When lanthanum diselenide (LaSe2) (space group Immm) (+0.75% biaxial strain in the (010) plane) is calculated with PBEsol (remark: without LO-TO splitting), the top optical phonon is 278 cm⁻¹.
We ran PBEsol on BaCoPtP2 (space group I-4m2) (on the lattice of BaCoNiP2) (remark: without LO-TO splitting) and found that its top optical phonon is 394 cm⁻¹.
When CsH2PO3S (space group Cm) is calculated with PBEsol (remark: without LO-TO splitting), the top optical phonon is 2404 cm⁻¹.
We ran optB88-vdW on SrHN (space group I4mm) (remark: without LO-TO splitting) and found that its top optical phonon is 3156 cm⁻¹.